Within PBEsol, MnCo2Pd9 in P4/mmm is found to have a density of states within about 0.4 eV of the Fermi level of 1.236 states/eV per atom, a spin polarisation near the Fermi level of -43.65 %, a shear modulus (Hill average) of 75.53 GPa, a Young's modulus (Hill average) of 200.9 GPa, an elastic constant C11 of 255.6 GPa and an elastic constant C12 of 171.1 GPa.
BaRh₂Sn in No. 194 was studied in OFR2 (remark: doubtful: it includes the strain energy of another functional's geometry), where its energy of formation equals -0.43 eV/atom.
Within PBEsol+DMFT, Pb₂NbO₄ in No. 139 is found to have a largest lasting moment of a d shell in the paramagnet of 0.167 μB, a largest instantaneous moment of a d shell of 1.408 μB and a mass enhancement of the quasiparticles of 1.083.
Within optB88-vdW, W₂MoSiC₄ in No. 156 (P3m1 chemical order, 10% hetero-pairs) (remark: doubtful: it includes the strain energy of another functional's geometry) is found to have an energy relative to the P3m1 order with 20% unlike pairs of -34.93 meV/atom.
Within PBEsol, Hg2Sn2AsSb3 in Amm2 is found to have a volume of 32.9 Å³/atom.
Within r²SCAN, Y₆CoBiSb in No. 174 ((101̄0) in-plane biaxial strain of +1%) is found to have a lattice constant c of 4.159 Å, a density of 6.158 g/cm³, a mean distance to the nearest neighbour of 3.050 Å, a shortest distance from Sb to its first shell of neighbours of 3.228 Å, a longest distance from Sb to its first shell of neighbours of 3.296 Å and a strain normal to the (10-10) plane of -0.982 %.
Sc₂InSbO₆ in No. 146 was studied in SevenNet-0 (machine-learned potential), where its energy of formation equals -2.44 eV/atom.
Hf₃Co₂Ir₂Si₅ in No. 25 was studied in r²SCAN, where its energy of formation equals -0.69 eV/atom.
Within mBJ, CaSnO₃ in No. 127 (in the unit cell of CaZrO₃) is found to have a median energy of the optical transitions of 9.925 eV.
Within HSE06, Mg2Sc6N in Fm-3m is found to have a calculated band gap of 0.00 eV.
Within r²SCAN, YScO₄ in No. 8 ((001) in-plane biaxial strain of +1%) is found to have a volume of 11.9 Å³/atom.
Sr₃Sc₃Ge₂NbO₁₄ in No. 150 was studied in HSE06, where its energy of formation equals -3.01 eV/atom.
Within rVV10, C10H8BrNO2S in P-1 (remark: doubtful) is found to have a hole mass (harmonic mean over directions) of 2.769 m_e.
Within PET-MAD-S 1.6 (machine-learned potential), Ag7Al3 in C2/m is found to have a volume of 16.6 Å³/atom.
Within PBEsol, Mn₂IrRh₂PtAl₂ in No. 115 (P4̄m2 chemical order, 100% hetero-pairs) is found to have a net moment of 1.11 μB/atom.
C₁₅H₁₀O₂ in No. 2 was studied in r2SCAN+D3(BJ) (remark: without LO-TO splitting), where its top optical phonon equals 3231 cm-1.